* Ti5CN4 [C2/m], +0.75% shear strain between [001] and [010]: PET-OMat-S (machine-learned potential) strain energy 0.314 meV/atom, shear stress 1.356 GPa
* rock-salt AgCl [Fm-3m], -3% biaxial strain in the (111) plane, other dimensions held: PBE+D3(BJ) strain energy 12.52 meV/atom, ⟨σ$_∥$⟩ (tension positive) -3.438 GPa
* Na3As-type Rb3As [P63/mmc], +2% biaxial strain in the (0001) plane: r2SCAN strain energy 3.187 meV/atom, ⟨σ$_∥$⟩ (tension positive) 0.568 GPa
* In$_3$AsSb$_2$ [I$\bar{4}$m2, tetragonal], +2.25% (001) biaxial strain, out-of-plane dimension fixed: PET-MAD-S 1.6 (machine-learned potential) strain energy 10.35 meV/atom, ⟨σ$_∥$⟩ (tension positive) 2.156 GPa
* carbon (C), nanosheet, biaxially strained in plane by -1.5%: rVV10 strain energy 15.85 meV/atom, mean in-plane 2D stress (positive = tensile) -6.588 N/m
* zirconium silicon sulfide (ZrSiS) [P4/nmm, tetragonal], +1.6% (110) biaxial strain, out-of-plane dimension fixed: PET-MAD-S 1.6 (machine-learned potential) strain energy 7.530 meV/atom, ⟨σ$_∥$⟩ (tension positive) 4.266 GPa
* HfTa2ZrSi4 [Pmm2], +1% biaxial strain in the (001) plane: r2SCAN (remark: doubtful) strain energy 2.188 meV/atom
* intermetallic TaIrCo$_2$ [P4/mmm, tetragonal], [110], [001] shear strain component = +3.38%: PET-OMat-S (machine-learned potential) strain energy 8.835 meV/atom, shear stress 6.340 GPa
* SiO2 [C2/c], -1.5% biaxial strain in the (001) plane: PBE+D3 strain energy 2.186 meV/atom, ⟨σ$_∥$⟩ (tension positive) -1.226 GPa
* intermetallic Ti$_3$MoCo$_2$ [Fmm2, orthorhombic], +3% [100] uniaxial strain: SevenNet-0 (machine-learned potential) strain energy 3.654 meV/atom, applied uniaxial stress (σ > 0 for tension) 2.742 GPa
* Ta2W3 [Fmmm], +2% uniaxial strain along [100]: PET-OMat-S (machine-learned potential) strain energy 5.499 meV/atom, applied uniaxial stress (σ > 0 for tension) 5.188 GPa
* ordered CdSe$_{0.25}$Te$_{0.75}$ [P3m1, trigonal], biaxial ε$_∥$ = +1%, (0001) plane: bond-order (force field) strain energy 1.451 meV/atom, ⟨σ$_∥$⟩ (tension positive) 0.734 GPa
* ordered Sn$_{0.125}$Si$_{0.375}$Ge$_{0.5}$ [Cm, monoclinic], biaxial ε$_∥$ = +1.5%, (100) plane: PET-OMat-S (machine-learned potential) strain energy 4.812 meV/atom, ⟨σ$_∥$⟩ (tension positive) 2.129 GPa
* hafnium cobalt nickel silicide Hf$_6$CoNi$_3$Si$_6$ [Cm, monoclinic], biaxial ε$_∥$ = +1.5%, (001) plane: PBEsol (remark: doubtful) strain energy 6.889 meV/atom
* polar orthorhombic zirconium oxide, biaxial ε$_∥$ = -0.5%, (001) plane: rigid-ion Morse (force field) strain energy 1.116 meV/atom, ⟨σ$_∥$⟩ (tension positive) -3.171 GPa
* iron titanium sulfide FeTi$_2$S$_4$ [C2/m, monoclinic], biaxial ε$_∥$ = +1%, (001) plane: SevenNet-0 (machine-learned potential) strain energy 0.805 meV/atom, ⟨σ$_∥$⟩ (tension positive) 0.774 GPa
* orthorhombic perovskite scandium orthoaluminate, biaxial ε$_∥$ = +1.2%, (001) plane: rigid-ion Morse (force field) strain energy 3.726 meV/atom, ⟨σ$_∥$⟩ (tension positive) 5.113 GPa
* NaNbO3 [R3m], +2.4% biaxial strain in the (11-20) plane: PBE strain energy 8.742 meV/atom, ⟨σ$_∥$⟩ (tension positive) 4.480 GPa
* Y$_2$BiSbO$_7$ [Imma, orthorhombic], [001], [010] shear strain component = +5.4%: CHGNet 0.3.0 (machine-learned potential) strain energy 9.709 meV/atom, shear stress 3.968 GPa
* indium gallium aluminum nitride InGa$_4$AlN$_6$ [Cm, monoclinic], +1% [100] uniaxial strain: GFN1-xTB (tight binding) strain energy 0.507 meV/atom, applied uniaxial stress (σ > 0 for tension) 1.213 GPa
* Rb4KNaAu2O2 [P4/mmm], -3% biaxial strain in the (001) plane: CHGNet 0.3.0 (machine-learned potential) strain energy 8.663 meV/atom, ⟨σ$_∥$⟩ (tension positive) -1.249 GPa
* yttrium indium nitride YInN$_2$ [Cm, monoclinic], +3.6% (010) biaxial strain, out-of-plane dimension fixed: PBEsol (remark: doubtful) strain energy 39.59 meV/atom
* intermetallic TiCrCo$_4$ [F$\bar{4}$3m, cubic], biaxial ε$_∥$ = -2.25%, (001) plane: MACE-MPA-0 (machine-learned potential) strain energy 10.35 meV/atom, ⟨σ$_∥$⟩ (tension positive) -6.166 GPa
* NaSi [C2/c], +2.4% biaxial strain in the (001) plane: SevenNet-l3i5+D3(BJ) (machine-learned potential) strain energy 2.784 meV/atom, ⟨σ$_∥$⟩ (tension positive) 0.810 GPa